First-principles data

manganese chromium oxide (MnCrO₄) (Cmcm, #63), (112) surface plane, top layer O, then O, O and CrO; r2SCAN+U; vertical relaxation of surface oxygen (negative towards the centre of the slab): 0.27 Å
ordered Hf₀.₈Ti₀.₂C (100) surface (I4/m, #87), top layer a half-occupied layer of TiC, then HfC; r²SCAN; vertical relaxation of surface titanium (negative towards the centre of the slab): -0.20 Å; vertical relaxation of surface carbon (negative towards the centre of the slab): -0.06 Å
Ba₂Cu(BO₃)₂ (31-1) surface (C2/m, #12), top layer O, then B; r²SCAN; vertical relaxation of surface oxygen (negative towards the centre of the slab): -0.23 Å
Mn2Co21B6 (Fm-3m), (100) surface, ending in half a plane of Mn over B; r²SCAN; vertical relaxation of surface manganese (negative towards the centre of the slab): -0.15 Å